Simulation summary

Ta3Nb5C6Si2 (P3m1), W substituting for Ta (site 3 of 3), 11.1% W
functional: WC
remark: doubtful
density of states within about 0.4 eV of the Fermi level: 0.400 states/eV per atom